Compound  Symmetry  Case  Method  Result
C2MgZr3(0001) slab  P6_3/mmc, #194  -  the study of adsorption in HSE06+D4 (starting from r²SCAN's structures)  energy change on oxygen adsorption using the HSE06 hybrid functional with Grimme's D4 dispersion -3.43 eV
Ba2SnTe3  C2/c  (20-1) surface  the study of adsorption in HSE06+D4 (starting from r²SCAN+rVV10's structures)  energy change on oxygen adsorption using the HSE06 hybrid functional with Grimme's D4 dispersion 1.24 eV; energy change on sulfur adsorption using the HSE06 hybrid functional with Grimme's D4 dispersion -0.05 eV; HSE06-D4 adsorption energy of O relative to that of S 1.284 eV